DFT results

At the a mean-field microkinetic model on RPBE//rev-vdW-DF2 (worse than guessing on published processes) level, Ir thermal ALD on Ir(211) with Ir(CH₂CHCH₂)(CO)₃ as the precursor and H₂ as the co-reactant (doses: 10 Pa for 2 s then 100 Pa for 10 s, with 5 s purges) (remark: this model missed its lab check; every site acts as a step edge in the model; the precursor already loosens a ligand as it lands; the model has no sink for the precursor's carbon, so any that stays limits growth; unlimited, CVD-like growth from an endless supply of gas, with solid C favoured) shows a net areal density of Ir atoms added per cycle at 100 °C of 3.8 atoms/nm².